Simulation summary

| compound | space group | system | method | remark | result |
|---|---|---|---|---|---|
| Pt3MnO6 | Cmmm | neutral interstitial oxygen, 30-atom cell | GGA-PBEsol | not the ground state; doubtful: the moment doesn't fit the electron count, so bands are partly filled on this k-mesh | near-Fermi-level density of states (DOS, window half-width ≈ 0.4 eV) 0.260 states/eV per atom; spin polarisation in the vicinity of the Fermi level 9.33 %; total magnetic moment per cell 14.26 μB; highest spin moment of any atom 4.004 μB |
| HfSc4Y | Amm2 | titanium substituting for yttrium, 1 in 6 | r²SCAN | - | substitution energy E_sub 0.28 eV |
| (110)-oriented NiO2F surface | C2221 | 7.9 Å film | r²SCAN | doubtful: so small a gap may close between the k-points | calculated Eg 0.09 eV |
| Ag4Al | I4/m | (101) surface, 10.2 Å film | BLYP | - | electron work function 3.97 eV |
| Cu2NiSiO5 | C2/m | - | M06-SX | - | highest spin moment of any atom 1.766 μB |
| zirconium vanadate (ZrV2O7) | Pa-3 | hydrogen substituting for oxygen (next to 1 V), 1 in 28 | r2SCAN+D3(BJ)-ATM | - | total magnetic moment per cell 1 μB; highest spin moment of any atom 0.662 μB |
| (010)-oriented HgCuSI surface | Pna21 | 4.2 Å film | r²SCAN | - | valence band maximum below the vacuum level 5.61 eV |
| Sn2Pt9Hf | P4/mmm | neutral platinum vacancy defect (site 3 of 4), 24-atom cell | r²SCAN | - | mean radial shift ⟨Δr⟩ of the defect's first neighbours (negative if inward) -0.023 Å; largest displacement of a host atom 0.057 Å |
| W3Si5C8 | Cm | neutral W vacancy (site 2 of 3), 32-atom cell, from the pure elements | r2SCAN+SOC | doubtful: it includes the strain energy of another functional's geometry | energy of formation 1.93 eV |
| Cs2PdS2 | Cmc21 | - | GGA-PBEsol | - | mh* (harmonic average over directions) 1.262 m₀ |
| Bi4AuAg3Sr4 | P-43m | - | BLYP | - | ΔEf -0.69 eV per atom |
| ZrHf2Se6 | C2/m | nanosheet, 1 layer | r2SCAN+rVV10 | - | valence band maximum below the vacuum level 5.93 eV |
| AgTeO3 | P21/m | Bi substituting for Te (6-fold site), 1 in 8 | r²SCAN | doubtful | substitution energy E_sub 1.42 eV |
| Pt3Fe2VTi6N3 | C2/m | - | MACE-MPA-0 (machine-learned potential) | - | incompressibility 202 GPa |
| (11-20)-oriented CuAgCo2 surface | R3m | 7.8 Å film | HSE12s | doubtful: the run may have ended in a false, metastable or unconverged electronic or spin state | near-Fermi-level density of states (DOS, window half-width ≈ 0.2 eV) 0.262 states/eV per atom; spin polarisation in the vicinity of the Fermi level -2.51 %; highest spin moment of any atom 2.513 μB |
| Al6CrTi | P4/mmm | - | BLYP | - | near-Fermi-level density of states (DOS, window half-width ≈ 0.4 eV) 0.505 states/eV per atom; spin polarisation in the vicinity of the Fermi level -0.86 %; highest spin moment of any atom 1.919 μB |
| Co8HfMg3 | P3m1 | - | GGA-PBEsol | - | unit-cell edge length a 4.754 Å; lattice parameter c 7.788 Å |
| MoCo3 | Pmmn | (100) surface, 4.0 Å film | GGA-PBEsol | - | electron work function 5.03 eV |
| Ni8PtFe3 | P2/m | neutral antisite platinum on the nickel sublattice (site 5 of 5), 24-atom cell | LDA | - | near-Fermi-level density of states (DOS, window half-width ≈ 0.4 eV) 0.944 states/eV per atom; spin polarisation in the vicinity of the Fermi level -56.13 %; total magnetic moment per cell 27.5 μB; highest spin moment of any atom 2.863 μB |
| ordered Cs0.25Rb0.75BrF | Amm2 | - | GGA-PBEsol | - | volume per atom 27.3 Å³ per atom |
| InGaAl6As6BiSb | Cm | - | HSE | - | calculated Eg 0.61 eV |
| Ni9NbSi2 | P4/mmm | germanium substituting for silicon, 1 in 8 | r2SCAN+SOC | doubtful: it includes the strain energy of another functional's geometry | substitution energy E_sub 0.72 eV |
| Sn3PbBa4O12 | Im-3m | neutral tin vacancy defect, 40-atom cell | GGA-PBEsol | - | calculated largest energy gap near the Fermi level 1.572 eV; calculated electronic gap between occupied and empty levels 0.000 eV |
| SnPd7Ge2 | I4/mmm | - | GGA-PBEsol | - | ΔEf -0.52 eV per atom |
| B4As3P | P-43m | - | r²SCAN | - | ΔEf -0.19 eV per atom |
| Co8Ge3Si5 | R3 | neutral B interstitial, 64-atom cell, from the pure elements | WC | doubtful: it includes the strain energy of another functional's geometry | energy of formation 2.63 eV |
| V3Te2 | I4/mmm | selenium substituting for tellurium, 1 in 10 | rVV10 | - | near-Fermi-level density of states (DOS, window half-width ≈ 0.4 eV) 0.768 states/eV per atom |
| Cu2NiO4 | Fddd | palladium substituting for nickel, 1 in 4 | GGA-PBEsol | - | near-Fermi-level density of states (DOS, window half-width ≈ 0.4 eV) 0.633 states/eV per atom; spin polarisation in the vicinity of the Fermi level -15.32 %; total magnetic moment per cell 6.696 μB; highest spin moment of any atom 1.378 μB |
| (001)-oriented PtSbSe surface | P213 | 12.7 Å film | SOGGA | - | calculated Eg 0.00 eV |
| Au2Ni3Sn2 | R-3m | neutral Ni-on-Au antisite, 28-atom cell, from the pure elements | PET-OMat-S (machine-learned potential) | - | energy of formation 0.32 eV |
| (110)-oriented ordered Mg0.5Zn0.5Te surface | I-42d | 11.1 Å film | PBEsol+D3(BJ) | doubtful: it includes the strain energy of another functional's geometry | surface energy γ 0.61 J/m2 |
| TaNb2VC4 | R-3m | boron substituting for carbon (next to 3 Nb and 3 Ta), 1 in 16 | HSE | - | substitution energy E_sub -0.03 eV |